Calculated properties

We ran ωB97M-V/SMD//B3LYP-D4 on the aqueous cleavage of the Si-O bond of Si(OH)3-OCH3 (a cluster model of deposited SiO2) by acid hydrolysis with H3O⁺ (3 further explicit waters, etchant at 1 mol/L, associative path) (remark: this method missed its lab check; probably too high, as the hydronium must stay beside the bond) and found that its gas-phase electronic part of the Gibbs energy barrier at 25 °C is -45.3 kJ/mol, its continuum solvation part of the Gibbs energy barrier at 25 °C is 42.3 kJ/mol, its zero-point part of the Gibbs energy barrier at 25 °C is 10.6 kJ/mol, its thermal enthalpy part of the Gibbs energy barrier at 25 °C is -6.1 kJ/mol and its entropic (-TΔS) part of the Gibbs energy barrier at 25 °C is 65.6 kJ/mol. We ran ωB97M-V/SMD//B3LYP-D4 on the aqueous oxidation of the Si-H bond of Si(OSiH3)(SiH3)(OH)-H (a cluster model of silicon with oxygen) by HO2⁻ (3 further explicit waters, etchant at 1 mol/L, multistep oxidation) (remark: this method missed its lab check; probably too high, as this functional overestimates saddles with a long O-O bond) and found that its gas-phase electronic part of the Gibbs energy barrier at 25 °C is 47.6 kJ/mol, its continuum solvation part of the Gibbs energy barrier at 25 °C is 10.3 kJ/mol, its zero-point part of the Gibbs energy barrier at 25 °C is -4.8 kJ/mol, its thermal enthalpy part of the Gibbs energy barrier at 25 °C is -2.5 kJ/mol and its entropic (-TΔS) part of the Gibbs energy barrier at 25 °C is 8.6 kJ/mol. We ran ωB97M-V/SMD//B3LYP-D4 on the aqueous cleavage of the Si-C bond of SiF3-CH3 (a cluster model of a low-k organosilicate) by HF2⁻ (6 further explicit waters, etchant at 1 mol/L, associative path) (remark: this method missed its lab check) and found that its gas-phase electronic part of the Gibbs energy barrier at 25 °C is 139.8 kJ/mol, its continuum solvation part of the Gibbs energy barrier at 25 °C is -78.0 kJ/mol, its zero-point part of the Gibbs energy barrier at 25 °C is -1.9 kJ/mol, its thermal enthalpy part of the Gibbs energy barrier at 25 °C is 1.2 kJ/mol and its entropic (-TΔS) part of the Gibbs energy barrier at 25 °C is 51.4 kJ/mol. We ran ωB97M-V/SMD//B3LYP-D4 on the aqueous cleavage of the Si-O bond of Si(OSiH3)(OH)2-OSiH3 (a cluster model of SiO2) by water (helped by NH4⁺) (3 further explicit waters, etchant at 1 mol/L, associative path) (remark: this method missed its lab check) and found that its gas-phase electronic part of the Gibbs energy barrier at 25 °C is 33.0 kJ/mol, its continuum solvation part of the Gibbs energy barrier at 25 °C is -16.3 kJ/mol, its zero-point part of the Gibbs energy barrier at 25 °C is 10.1 kJ/mol, its thermal enthalpy part of the Gibbs energy barrier at 25 °C is -8.0 kJ/mol and its entropic (-TΔS) part of the Gibbs energy barrier at 25 °C is 73.9 kJ/mol. When hydrolysis of the Si–O bond in the SiO2 cluster model Si(OH)3-OSi(OH)F2 by H2O in aqueous solution (3 further explicit waters, in pure water, associative path) is calculated with ωB97M-V/SMD//B3LYP-D4 (remark: this method missed its lab check), the gas-phase electronic part of the Gibbs energy barrier at 25 °C is 4.1 kJ/mol, the continuum solvation part of the Gibbs energy barrier at 25 °C is -11.0 kJ/mol, the zero-point part of the Gibbs energy barrier at 25 °C is 20.1 kJ/mol, the thermal enthalpy part of the Gibbs energy barrier at 25 °C is -8.0 kJ/mol and the entropic (-TΔS) part of the Gibbs energy barrier at 25 °C is 62.7 kJ/mol. We ran ωB97M-V/SMD//B3LYP-D4 on the aqueous cleavage of the B-O bond of [B(OH)3-OSiH3]⁻ (a cluster model of borosilicate glass) by H3PO4 (3 further explicit waters, etchant at 1 mol/L, dissociative path) (remark: this method missed its lab check) and found that its gas-phase electronic part of the Gibbs energy barrier at 25 °C is 30.1 kJ/mol, its continuum solvation part of the Gibbs energy barrier at 25 °C is 4.0 kJ/mol, its zero-point part of the Gibbs energy barrier at 25 °C is -3.5 kJ/mol, its thermal enthalpy part of the Gibbs energy barrier at 25 °C is -2.0 kJ/mol and its entropic (-TΔS) part of the Gibbs energy barrier at 25 °C is 7.2 kJ/mol. When Si–H bond cleavage in the silicon cluster model SiH(SiH3)2-H by NH2O⁻ in aqueous solution (3 further explicit waters, etchant at 1 mol/L, associative path) is calculated with ωB97M-V/SMD//B3LYP-D4 (remark: this method missed its lab check), the gas-phase electronic part of the Gibbs energy barrier at 25 °C is -10.4 kJ/mol, the continuum solvation part of the Gibbs energy barrier at 25 °C is 29.6 kJ/mol, the zero-point part of the Gibbs energy barrier at 25 °C is -0.6 kJ/mol, the thermal enthalpy part of the Gibbs energy barrier at 25 °C is -0.1 kJ/mol and the entropic (-TΔS) part of the Gibbs energy barrier at 25 °C is 52.5 kJ/mol. We ran ωB97M-V/SMD//B3LYP-D4 on oxidation by aqueous H2O2 of the Si–H bond in SiGe modeled as a Si(GeH3)(OH)2–H cluster (3 further explicit waters, etchant at 1 mol/L, multistep oxidation) (remark: this method missed its lab check) and found that its gas-phase electronic part of the Gibbs energy barrier at 25 °C is 8.9 kJ/mol, its continuum solvation part of the Gibbs energy barrier at 25 °C is 56.8 kJ/mol, its zero-point part of the Gibbs energy barrier at 25 °C is 1.7 kJ/mol, its thermal enthalpy part of the Gibbs energy barrier at 25 °C is -4.8 kJ/mol and its entropic (-TΔS) part of the Gibbs energy barrier at 25 °C is 61.6 kJ/mol. When the aqueous cleavage of the Y-O bond of Y(OH)2(H2O)-OSi(OH)3 (a cluster model of a silicate of Y) by HF2⁻ (3 further explicit waters, etchant at 1 mol/L, a path on which the metal first binds the new group) is calculated with ωB97M-V/SMD//B3LYP-D4 (remark: this method missed its lab check; the metal has fewer neighbors than in many solids, so may react far more easily than its film; the metal may hold too few waters; ωB97M-V's barriers on metals are below measured ones; forms with a further bridge, which can be much lower, were left out), the gas-phase electronic part of the Gibbs energy barrier at 25 °C is 29.4 kJ/mol, the continuum solvation part of the Gibbs energy barrier at 25 °C is 17.0 kJ/mol, the zero-point part of the Gibbs energy barrier at 25 °C is -2.4 kJ/mol, the thermal enthalpy part of the Gibbs energy barrier at 25 °C is -3.9 kJ/mol and the entropic (-TΔS) part of the Gibbs energy barrier at 25 °C is 7.4 kJ/mol. When the aqueous reaction Si(NH2)2F-NH2 + HF2⁻ (Si–N scission, SiN_x cluster model) (3 further explicit waters, etchant at 1 mol/L, associative path) is calculated with ωB97M-V/SMD//B3LYP-D4 (remark: this method missed its lab check; ωB97M-V's Si-N barriers are far below those from measured etch rates), the gas-phase electronic part of the Gibbs energy barrier at 25 °C is -37.3 kJ/mol, the continuum solvation part of the Gibbs energy barrier at 25 °C is 9.0 kJ/mol, the zero-point part of the Gibbs energy barrier at 25 °C is 17.8 kJ/mol, the thermal enthalpy part of the Gibbs energy barrier at 25 °C is -0.1 kJ/mol and the entropic (-TΔS) part of the Gibbs energy barrier at 25 °C is 49.7 kJ/mol. We ran ωB97M-V/SMD//B3LYP-D4 on the aqueous cleavage of the Si-Si bond of SiF2-Si on an edge of a ten-atom cage cut from silicon and capped with H, as on a (100) face (a cluster model of silicon) by F⁻ (3 further explicit waters, etchant at 1 mol/L, associative path) (remark: this method missed its lab check) and found that its gas-phase electronic part of the Gibbs energy barrier at 25 °C is 47.5 kJ/mol, its continuum solvation part of the Gibbs energy barrier at 25 °C is -2.3 kJ/mol, its zero-point part of the Gibbs energy barrier at 25 °C is -2.6 kJ/mol, its thermal enthalpy part of the Gibbs energy barrier at 25 °C is -1.1 kJ/mol and its entropic (-TΔS) part of the Gibbs energy barrier at 25 °C is 0.8 kJ/mol. When the wet-etch step in which aqueous F⁻ breaks the Si-O bond of the SiO2 cluster model Si(OSiH3)(OH)2-OSiH3 (3 further explicit waters, etchant at 1 mol/L, associative path) is calculated with ωB97M-V/SMD//B3LYP-D4 (remark: this method missed its lab check), the gas-phase electronic part of the Gibbs energy barrier at 25 °C is -106.9 kJ/mol, the continuum solvation part of the Gibbs energy barrier at 25 °C is 91.3 kJ/mol, the zero-point part of the Gibbs energy barrier at 25 °C is 16.2 kJ/mol, the thermal enthalpy part of the Gibbs energy barrier at 25 °C is -8.2 kJ/mol and the entropic (-TΔS) part of the Gibbs energy barrier at 25 °C is 73.9 kJ/mol. We ran ωB97M-V/SMD//B3LYP-D4 on the aqueous reaction Si(OH)3-NHSiF3 + HF2⁻ (Si–N scission, SiN_x cluster model) (3 further explicit waters, etchant at 1 mol/L, associative path) (remark: this method missed its lab check; a lower path may exist; ωB97M-V's Si-N barriers are far below those from measured etch rates) and found that its gas-phase electronic part of the Gibbs energy barrier at 25 °C is -56.9 kJ/mol, its continuum solvation part of the Gibbs energy barrier at 25 °C is 65.2 kJ/mol, its zero-point part of the Gibbs energy barrier at 25 °C is 10.3 kJ/mol, its thermal enthalpy part of the Gibbs energy barrier at 25 °C is 0.8 kJ/mol and its entropic (-TΔS) part of the Gibbs energy barrier at 25 °C is 52.9 kJ/mol. We ran ωB97M-V/SMD//B3LYP-D4 on Si-N bond breaking in silicon nitride (modeled by the cluster SiF3-NHSiH3) by an aqueous etchant of HF plus HCl (3 further explicit waters, etchant at 1 mol/L, its parts already together, associative path) (remark: this method missed its lab check; ωB97M-V's Si-N barriers are far below those from measured etch rates) and found that its gas-phase electronic part of the Gibbs energy barrier at 25 °C is 63.7 kJ/mol, its continuum solvation part of the Gibbs energy barrier at 25 °C is 3.4 kJ/mol, its zero-point part of the Gibbs energy barrier at 25 °C is -5.7 kJ/mol, its thermal enthalpy part of the Gibbs energy barrier at 25 °C is 0.1 kJ/mol and its entropic (-TΔS) part of the Gibbs energy barrier at 25 °C is 0.1 kJ/mol. When the aqueous cleavage of the Zn-O bond of Zn(OH)(H2O)2-OZn(OH)(H2O)2 (a cluster model of an oxide of In, Ga, Zn or Sn, such as IGZO or ITO) by F⁻ (3 further explicit waters, etchant at 1 mol/L, a path on which the metal first binds the new group) is calculated with ωB97M-V/SMD//B3LYP-D4 (remark: this method missed its lab check; the metal has fewer neighbors than in many solids, so may react far more easily than its film; the metal may hold too few waters; ωB97M-V's barriers on metals are below measured ones; forms with a further bridge, which can be much lower, were left out), the gas-phase electronic part of the Gibbs energy barrier at 25 °C is 71.9 kJ/mol, the continuum solvation part of the Gibbs energy barrier at 25 °C is -28.2 kJ/mol, the zero-point part of the Gibbs energy barrier at 25 °C is -10.8 kJ/mol, the thermal enthalpy part of the Gibbs energy barrier at 25 °C is 1.3 kJ/mol and the entropic (-TΔS) part of the Gibbs energy barrier at 25 °C is -3.5 kJ/mol. We ran ωB97M-V/SMD//B3LYP-D4 on the aqueous cleavage of the Si-O bond of Si(CH3)3-OSiH3 (a cluster model of a low-k organosilicate) by HF2⁻ (3 further explicit waters, etchant at 1 mol/L, associative path) (remark: this method missed its lab check) and found that its gas-phase electronic part of the Gibbs energy barrier at 25 °C is -16.0 kJ/mol, its continuum solvation part of the Gibbs energy barrier at 25 °C is 41.9 kJ/mol, its zero-point part of the Gibbs energy barrier at 25 °C is 8.1 kJ/mol, its thermal enthalpy part of the Gibbs energy barrier at 25 °C is 2.9 kJ/mol and its entropic (-TΔS) part of the Gibbs energy barrier at 25 °C is 44.8 kJ/mol. We ran ωB97M-V/SMD//B3LYP-D4 on aqueous Al-Sb scission with HF as the etching species (Al(OH)2(H2O)-SbH2 cluster for AlSb) (3 further explicit waters, etchant at 1 mol/L, a path on which the metal first binds the new group) (remark: this method missed its lab check; the metal has fewer neighbors than in many solids, so may react far more easily than its film; the metal may hold too few waters; ωB97M-V's barriers on metals are below measured ones) and found that its gas-phase electronic part of the Gibbs energy barrier at 25 °C is 68.0 kJ/mol, its continuum solvation part of the Gibbs energy barrier at 25 °C is -40.0 kJ/mol, its zero-point part of the Gibbs energy barrier at 25 °C is 2.1 kJ/mol, its thermal enthalpy part of the Gibbs energy barrier at 25 °C is -0.1 kJ/mol and its entropic (-TΔS) part of the Gibbs energy barrier at 25 °C is 1.7 kJ/mol. We ran ωB97M-V/SMD//B3LYP-D4 on the hydrolysis of the Si–C bond in Si(OH)3-C(SiH3)3 (a cluster model of SiC or SiCO) by water in aqueous solution (3 further explicit waters, in pure water, direct path with no adduct) (remark: this method missed its lab check) and found that its gas-phase electronic part of the Gibbs energy barrier at 25 °C is 80.6 kJ/mol, its continuum solvation part of the Gibbs energy barrier at 25 °C is -7.9 kJ/mol, its zero-point part of the Gibbs energy barrier at 25 °C is 7.8 kJ/mol, its thermal enthalpy part of the Gibbs energy barrier at 25 °C is -3.0 kJ/mol and its entropic (-TΔS) part of the Gibbs energy barrier at 25 °C is 48.9 kJ/mol.